First-principles data

Within PBE+D3(BJ), ZnSnO3 (R3c) (+3% biaxial strain in the (0001) plane, other dimensions held) is found to have an effective mass of electrons of 0.15 m_e.